Simulation summary

Task: estimate the r2SCAN+rVV10 result for a (101) slab of ordered In0.75Al0.25Sb (space group I-42m, tetragonal) (top layer half a layer of Sb, then In).
Answer: averaged surface energy E_surf 0.72 J m⁻² and mean surface stress (fxx + fyy)/2 (tension positive) 1.1 N/m

Task: estimate the r2SCAN with HSE06 band edges result for V_N in magnesium zirconium nitride (MgZrN2) (space group I4_1/amd, tetragonal) (remark: further charges may be stable).
Answer: E_ZPL (electron capture, initial charge +3) 0.82 eV, lattice relaxation energy for electron capture by the +3 charge state 0.52 eV, average phonon energy ⟨ħω⟩ for electron trapping at a defect of charge +3 60 meV, lower bound on the Huang–Rhys factor S for electron capture in charge state +3 8.7 and classical barrier for nonradiative electron capture in the +3 charge state 0.04 eV

Task: estimate the r²SCAN result for a (010) slab of HfZr2NiIr2Ga3 (space group Amm2, orthorhombic) (top layer Zr, then Ir).
Answer: surface formation energy 2.29 J m⁻²

Q: What does HSE give for Fe_Cu in Cu2CdGeTeS3 (space group Cm, monoclinic)?
A: The ε(+/0) − Ev is 1.15 eV and the Ec − ε(+/0) is 0.05 eV.

Q: What does r2SCAN+rVV10 with HSE06 band edges give for Li_i in CsOH·3H2O (space group P2_1/c, monoclinic) (remark: further charges may be stable)?
A: The N_unpaired (q = +1) is 0.00 and the N_unpaired (q = 0) is 1.

Task: estimate the r2SCAN+rVV10 result for calcium dissolved at low concentration in mitrofanovite Pt3Te4 (space group R-3m, rhombohedral) (remark: it replaces Te; with a chemical potential of -0.65 eV for the replaced atom).
Answer: E_sol relative to the pure solute element -1.85 eV

Q: What does HSE give for KB5O7(OH)2·H2O (space group P21/c)?
A: The calculated monolayer energy gap is 7.26 eV.

Task: estimate the r²SCAN result for Al migration by the vacancy mechanism in GaN (wurtzite, on Ga's site, paired with a vacancy of Ga, charge -3) (remark: this method missed its lab check).
Answer: (0 0 1) in-plane migration barrier 2.23 eV